Calculated properties

compound & symmetry & functional & remark & result \\
\hline
B3Ba3BrO9Pb2 & C2221 & r²SCAN & signs depend on the cell's orientation & piezoelectric matrix element e14 (stress-charge form) 0.17 C m⁻²; piezoelectric matrix element e25 (stress-charge form) 0.11 C m⁻²; piezoelectric matrix element e36 (stress-charge form) -0.14 C m⁻² \\
FeGaRuTa & F-43m & r²SCAN & signs depend on the cell's orientation & piezoelectric matrix element e14 (stress-charge form) -0.31 C m⁻² \\
Cu2S3SiTeZn & Cm & r²SCAN & signs depend on the cell's orientation & piezoelectric matrix element e31 (stress-charge form) 0.02 C m⁻²; piezoelectric matrix element e32 (stress-charge form) -0.02 C m⁻²; piezoelectric matrix element e33 (stress-charge form) 0.08 C m⁻²; piezoelectric matrix element e35 (stress-charge form) -0.02 C m⁻² \\
AlInS4Zn & I-4 & r²SCAN & signs depend on the cell's orientation & piezoelectric matrix element e14 (stress-charge form) 0.22 C m⁻²; piezoelectric matrix element e15 (stress-charge form) 0.08 C m⁻²; piezoelectric matrix element e31 (stress-charge form) 0.05 C m⁻²; piezoelectric matrix element e36 (stress-charge form) 0.26 C m⁻² \\
SrLaInO4 & Pca21 & r²SCAN & signs depend on the cell's orientation & piezoelectric matrix element e15 (stress-charge form) -0.10 C m⁻²; piezoelectric matrix element e24 (stress-charge form) 0.01 C m⁻²; piezoelectric matrix element e31 (stress-charge form) -0.52 C m⁻²; piezoelectric matrix element e32 (stress-charge form) -0.07 C m⁻²; piezoelectric matrix element e33 (stress-charge form) -0.12 C m⁻² \\
YTiSbO6 & P312 & r²SCAN & signs depend on the cell's orientation & piezoelectric matrix element e14 (stress-charge form) -0.36 C m⁻²; piezoelectric matrix element e22 (stress-charge form) 0.03 C m⁻² \\
Bi14Mo5O36 & C2 & r²SCAN & signs depend on the cell's orientation & piezoelectric matrix element e14 (stress-charge form) 0.32 C m⁻²; piezoelectric matrix element e16 (stress-charge form) 0.19 C m⁻²; piezoelectric matrix element e21 (stress-charge form) 0.68 C m⁻²; piezoelectric matrix element e22 (stress-charge form) 0.93 C m⁻²; piezoelectric matrix element e23 (stress-charge form) 0.35 C m⁻²; piezoelectric matrix element e25 (stress-charge form) -0.04 C m⁻² \\
LiZn(CO3)(OH) & Pmn21 & r²SCAN & signs depend on the cell's orientation & piezoelectric matrix element e15 (stress-charge form) -0.05 C m⁻²; piezoelectric matrix element e24 (stress-charge form) -0.25 C m⁻²; piezoelectric matrix element e31 (stress-charge form) 0.09 C m⁻²; piezoelectric matrix element e32 (stress-charge form) -0.75 C m⁻²; piezoelectric matrix element e33 (stress-charge form) -0.17 C m⁻² \\
NbRh2Sb2Y & Pmn21 & r²SCAN & signs depend on the cell's orientation & piezoelectric matrix element e15 (stress-charge form) 0.23 C m⁻²; piezoelectric matrix element e24 (stress-charge form) -0.02 C m⁻²; piezoelectric matrix element e31 (stress-charge form) 0.35 C m⁻²; piezoelectric matrix element e32 (stress-charge form) -0.04 C m⁻²; piezoelectric matrix element e33 (stress-charge form) 0.20 C m⁻² \\
N6Zn & C2 & r²SCAN & signs depend on the cell's orientation & piezoelectric matrix element e14 (stress-charge form) 0.21 C m⁻²; piezoelectric matrix element e16 (stress-charge form) -0.09 C m⁻²; piezoelectric matrix element e21 (stress-charge form) -0.07 C m⁻²; piezoelectric matrix element e22 (stress-charge form) -0.26 C m⁻²; piezoelectric matrix element e23 (stress-charge form) 0.23 C m⁻²; piezoelectric matrix element e25 (stress-charge form) 0.10 C m⁻² \\
Au2BaS3SeSi & P1 & r2SCAN+rVV10 and r2SCAN & signs depend on the cell's orientation & piezoelectric matrix element e21 (stress-charge form) -0.04 C m⁻²; piezoelectric matrix element e22 (stress-charge form) 0.06 C m⁻²; piezoelectric matrix element e23 (stress-charge form) 0.03 C m⁻²; piezoelectric matrix element e24 (stress-charge form) 0.02 C m⁻²; piezoelectric matrix element e25 (stress-charge form) -0.07 C m⁻²; piezoelectric matrix element e26 (stress-charge form) 0.08 C m⁻² \\
Ca2ThSi8O20 & I422 & r²SCAN & signs depend on the cell's orientation & piezoelectric matrix element e14 (stress-charge form) 0.11 C m⁻² \\
O7PVZn2 & Cm & r²SCAN & signs depend on the cell's orientation & piezoelectric matrix element e11 (stress-charge form) 2.17 C m⁻²; piezoelectric matrix element e12 (stress-charge form) -0.08 C m⁻²; piezoelectric matrix element e13 (stress-charge form) 0.08 C m⁻²; piezoelectric matrix element e15 (stress-charge form) -0.90 C m⁻²; piezoelectric matrix element e24 (stress-charge form) 0.05 C m⁻²; piezoelectric matrix element e26 (stress-charge form) 0.45 C m⁻² \\
ordered Mg0.2Zn0.8S & P3m1 & r²SCAN & signs depend on the cell's orientation & piezoelectric matrix element e15 (stress-charge form) 0.16 C m⁻²; piezoelectric matrix element e22 (stress-charge form) 0.05 C m⁻²; piezoelectric matrix element e31 (stress-charge form) 0.16 C m⁻²; piezoelectric matrix element e33 (stress-charge form) -0.24 C m⁻² \\
BaAu2GeSeS3 & P1 & r2SCAN+rVV10 and r2SCAN & signs depend on the cell's orientation & piezoelectric matrix element e21 (stress-charge form) -0.06 C m⁻²; piezoelectric matrix element e22 (stress-charge form) 0.08 C m⁻²; piezoelectric matrix element e23 (stress-charge form) 0.02 C m⁻²; piezoelectric matrix element e24 (stress-charge form) 0.02 C m⁻²; piezoelectric matrix element e25 (stress-charge form) -0.09 C m⁻²; piezoelectric matrix element e26 (stress-charge form) 0.10 C m⁻² \\
HfMgO6Sc2 & R3 & r²SCAN & signs depend on the cell's orientation & piezoelectric matrix element e11 (stress-charge form) 0.08 C m⁻²; piezoelectric matrix element e14 (stress-charge form) 0.21 C m⁻²; piezoelectric matrix element e15 (stress-charge form) -0.04 C m⁻²; piezoelectric matrix element e22 (stress-charge form) 0.04 C m⁻²; piezoelectric matrix element e31 (stress-charge form) -0.17 C m⁻²; piezoelectric matrix element e33 (stress-charge form) -0.27 C m⁻² \\
La3SiO2N3 & Fmm2 & r²SCAN & signs depend on the cell's orientation & piezoelectric matrix element e15 (stress-charge form) 0.05 C m⁻²; piezoelectric matrix element e24 (stress-charge form) -1.69 C m⁻²; piezoelectric matrix element e31 (stress-charge form) -0.82 C m⁻²; piezoelectric matrix element e32 (stress-charge form) -0.97 C m⁻²; piezoelectric matrix element e33 (stress-charge form) -1.98 C m⁻² \\
Bi2Cu2O2SeTe & P4mm & r²SCAN & signs depend on the cell's orientation & piezoelectric matrix element e15 (stress-charge form) 0.22 C m⁻²; piezoelectric matrix element e31 (stress-charge form) 0.43 C m⁻²; piezoelectric matrix element e33 (stress-charge form) 0.78 C m⁻² \\
Co3O8V2 & Cmc21 & r2SCAN+U and HSE06 & signs depend on the cell's orientation & piezoelectric matrix element e15 (stress-charge form) 0.01 C m⁻²; piezoelectric matrix element e24 (stress-charge form) 0.07 C m⁻²; piezoelectric matrix element e31 (stress-charge form) -0.02 C m⁻²; piezoelectric matrix element e32 (stress-charge form) -0.01 C m⁻²; piezoelectric matrix element e33 (stress-charge form) -0.08 C m⁻² \\
beta-AgVO3 & Cm & r²SCAN & signs depend on the cell's orientation & piezoelectric matrix element e11 (stress-charge form) 0.00 C m⁻²; piezoelectric matrix element e12 (stress-charge form) 0.11 C m⁻²; piezoelectric matrix element e13 (stress-charge form) 0.14 C m⁻²; piezoelectric matrix element e15 (stress-charge form) -0.02 C m⁻²; piezoelectric matrix element e24 (stress-charge form) 0.30 C m⁻²; piezoelectric matrix element e26 (stress-charge form) 0.00 C m⁻² \\
AsCa2O7V & Cm & r²SCAN & signs depend on the cell's orientation & piezoelectric matrix element e31 (stress-charge form) 0.15 C m⁻²; piezoelectric matrix element e32 (stress-charge form) -0.05 C m⁻²; piezoelectric matrix element e33 (stress-charge form) 0.11 C m⁻²; piezoelectric matrix element e35 (stress-charge form) -0.05 C m⁻² \\
Ga4MnS8Zn & C2 & r2SCAN and HSE06 & signs depend on the cell's orientation & piezoelectric matrix element e34 (stress-charge form) -0.10 C m⁻²; piezoelectric matrix element e36 (stress-charge form) 0.01 C m⁻² \\
Sm(HCO2)3 & R3m & r²SCAN & signs depend on the cell's orientation & piezoelectric matrix element e15 (stress-charge form) -0.16 C m⁻²; piezoelectric matrix element e22 (stress-charge form) 0.20 C m⁻²; piezoelectric matrix element e31 (stress-charge form) -0.08 C m⁻²; piezoelectric matrix element e33 (stress-charge form) -0.37 C m⁻² \\
KSe3 & C2 & r2SCAN+rVV10 and r2SCAN & signs depend on the cell's orientation & piezoelectric matrix element e34 (stress-charge form) 0.12 C m⁻²; piezoelectric matrix element e36 (stress-charge form) 0.07 C m⁻² \\